First-principles data

DD-r²SCANH with spin-orbit coupling predicts that MgHgSe2 (I-42d) has a calculated E_gap of 1.9 eV.
r²SCAN+rVV10 gives CuInGeS4 (I-4) a B0 of 46 GPa.
r2SCAN meta-GGA predicts that a (131)-oriented surface of SmZnSb2 (C222_1) has a γ_surf of 0.5 J/m2.
r2SCAN meta-GGA predicts that ScMoGe (Pnma) has a B0 of 143 GPa.
In experiments on LiH (Fm-3m), the thermal conductivity is 10.54 W/(m K) (solid). Boltzmann equation in PBEsol gives LiH (lithium hydride) (Fm-3m) (temperature: 300) an average lattice thermal conductivity at 300 K from the Boltzmann transport equation (PBEsol) of 25.96 W/mK, a lowest directional κL at 300 K from the PBEsol phonon Boltzmann transport equation of 25.96 W/mK, a lattice thermal conductivity anisotropy κ_max/κ_min at 300 K (PBEsol, BTE) of 1.00, a mean relative phonon linewidth at 300 K (BTE, PBEsol) of 2.23 % and a relative contribution of phonon coherences to the lattice thermal conductivity at 300 K (BTE, PBEsol) of 0.79 %.
r2SCAN meta-GGA gives LiVO3 (lithium metavanadate) (P2_1/c) a lattice contribution to the thermal conductivity at 300 K, maximized over direction (Boltzmann equation, r2SCAN functional) of 2.31 W/mK.
r2SCAN meta-GGA predicts that LaZnSbO (P4/nmm) has an atomic volume of 22 Å³ per atom.
r2SCAN meta-GGA gives ScAl3N4 (Amm2) an electronic part of the relative permittivity at the r²SCAN level of 4.92.
r²SCANh gives Ca4AsCl5 (C2/m) a calculated Eg (direct) of 2.67 eV, a bandgap calculated with spin–orbit coupling (SOC) of 2.63 eV, a calculated density of 2.43 g/cm³ and a signed distance to the hull of all other phases (positive above) of 17 meV per atom.
HSE06 hybrid DFT predicts that CuZnGaSe3 (Cm) has an enthalpy of formation of -0.7 eV/atom.
HSE06 with independent particles, at long wavelengths predicts that AuInSe2 (R-3m) (wavelength: 248) has a n(0) (HSE06, IPA) of 2.68 and a HSE06 independent-particle birefringence in the long-wavelength limit of 0.313.
Experiment gives BaAg2GeS4 (I-42m) a density of 4.93 g/cm³ (tetragonal, calculated from X-ray cell). r2SCAN meta-GGA gives BaAg2GeS4 (I-42m) a calculated density of 4.85 g/cm³, a signed distance to the hull of all other phases (positive above) of -33 meV per atom and a cohesive energy of 3.87 eV/atom.
Boltzmann equation in r²SCAN, with Se's mass set to 32 gives Sc2GeSe (I4_1/amd) (temperature: 300, mass of: Se, mass: 32.0) (remark: without scattering by electrons; metallic, and in good metals electrons carry most of the heat; the lattice part leaves out scattering by electrons, so may be too high) a b-direction κph at 300 K from the Peierls–Boltzmann equation at the r²SCAN level, with one element assigned a different atomic mass of 24.99 W/mK and a phonon thermal conductivity in the c direction at 300 K from the BTE with r2SCAN force constants and one element assigned a different mass of 15.69 W/mK.
r²SCANh gives SrZr5O11 (P2_1/c) a calculated E_gap of 5.8 eV.
r2SCAN meta-GGA gives CuCdAuSiSe4 (I-4) an enthalpy of formation of -0.4 eV/atom.
r2SCAN meta-GGA predicts that SiSeS (P2_1/c) has an electronic part of the relative permittivity at the r²SCAN level of 4.75.
HSE06+D3 gives orthorhombic-I hafnia a net magnetization of 0.0 μB per atom.
Boltzmann equation in r²SCAN, with Se's mass set to 32.1 gives CuBSeS (Cc) (temperature: 300, mass of: Se, mass: 32.1) an orientation-averaged phonon thermal conductivity at 300 K from the Boltzmann transport equation using r²SCAN and a modified mass for one element of 9.13 W/mK, a largest eigenvalue of κ_lat (r2SCAN, phonon BTE, T = 300 K, one element's mass altered) of 10.05 W/mK, a lattice thermal conductivity along the least conductive direction at 300 K (BTE, r2SCAN, one element's atomic mass modified) of 8.56 W/mK, a ratio of maximum to minimum directional lattice thermal conductivity at 300 K from the Boltzmann transport equation with r2SCAN and an altered atomic mass for one element of 1.17, a direction-averaged κL at 300 K without isotope scattering (r2SCAN phonon BTE, modified atomic mass for one element) of 9.28 W/mK and a mean fractional linewidth ⟨Γ/ω⟩ at T = 300 K from the phonon BTE (r2SCAN, one element assigned a different mass) of 1.84 %.
r2SCAN meta-GGA gives rock-salt CaO (Fm-3m) an inverse absorption coefficient α⁻¹ at 30.4 nm from time-dependent density functional theory of 15.8 nm, an inverse absorption coefficient α⁻¹ at 58.4 nm from time-dependent density functional theory of 17.2 nm, a TD-DFT reflectivity R at λ = 30.4 nm of 3.78 % and a TD-DFT reflectivity R at λ = 58.4 nm of 1.94 %.
r²SCAN+rVV10 predicts that the (001) surface of Sc2Ni2In (P4/mbm) (no spin) has a γ_surf of 1.8 J/m2.
When Bi2Te3 (R-3m) is measured, the thermal conductivity is 2 W/(m K) (single crystal, 2.3e+19 carriers per cm³, in the basal plane, 300 K, n-type). r²SCAN+rVV10 gives tellurobismuthite (bismuth(III) telluride) (temperature: 300, grain: 50) a lattice contribution to the thermal conductivity at 300 K, maximized over direction (Boltzmann equation, r2SCAN functional) of 2.21 W/mK, an isotope-pure κph at T = 300 K, averaged over directions (BTE, r2SCAN) of 1.73 W/mK, a four-phonon scattering rate of heat-carrying phonons normalized to their total rate at 300 K (Boltzmann equation, r2SCAN functional) of 8.8 %, a phonon mean-free-path at a normalised accumulated thermal conductivity of 0.5 at 300 K (Peierls–Boltzmann equation, r²SCAN) of 24.1 nm, a κph,a (300 K, r2SCAN BTE) of 2.21 W/mK and a κph(300 K) parallel to b from the Peierls–Boltzmann equation at the r²SCAN level of 2.21 W/mK.
r2SCAN meta-GGA gives LiLuS2 (R-3m) a net magnetization of 0.0 μB per atom.
Boltzmann equation in r²SCAN+rVV10 gives In3AlAs4 (P-43m) a fractional contribution of intermode tunnelling to κph at T = 300 K from the phonon Boltzmann equation in r2SCAN of 0.85 %, an anisotropy factor κ_lat(max)/κ_lat(min) at T = 300 K from the BTE with the r2SCAN meta-GGA of 1.00, a smallest principal value of the lattice thermal conductivity tensor at 300 K from the Boltzmann transport equation with r²SCAN of 17.35 W/mK, an average phonon broadening relative to mode frequency at 300 K from the BTE with the r2SCAN functional of 0.63 % and an average lattice thermal conductivity at 300 K (r2SCAN+rVV10) of 17.4 W/mK.
G0W0 with the Bethe-Salpeter equation (from r²SCAN) predicts that beta-silicon nitride has a G0W0-BSE energy of the first direct exciton of 6.52 eV and a calculated binding energy of the exciton associated with the optical gap of 0.46 eV.
HSE06 hybrid DFT predicts that AgZn2GaSe4 (Cm) has a smallest HSE06 direct gap between the first and second conduction bands near the band edge (up to 5 eV) of 1.08 eV.
r2SCAN meta-GGA gives a (041)-oriented surface of Ta7Mo5 (Cmmm) an E_vac − EF of 4.4 eV.
r2SCAN meta-GGA gives a (010)-oriented surface of CdAl4P4Se (Cm) a γ_surf of 0.9 J/m2.
Boltzmann equation in the hybrid HSE06 predicts that ZnNiGe2O6 (C2/c) has a κC/(κP + κC) at 300 K (phonon BTE, HSE06) of 6.98 % and a mean relative phonon linewidth at 300 K (BTE, HSE06) of 1.94 %.
HSE06+D3 gives Ho2CF2 (P-3m1) (remark: 4f moments left out) a net magnetization of 0.0 μB per atom.
r2SCAN meta-GGA gives MoOs2 (C2/m) a calculated density of 18.13 g/cm³, a signed distance to the hull of all other phases (positive above) of 42 meV per atom, a cohesive energy of 7.29 eV/atom and a density of states at the Fermi energy of 0.64 per eV per atom.
r2SCAN meta-GGA predicts that the (10-1) surface of Ca2TbRuO6 (P21/c) has a γ_surf of 1.3 J/m2.
r2SCAN meta-GGA predicts that a (121)-oriented surface of ZrMnIr (Imma) has an E_vac − EF of 4.0 eV.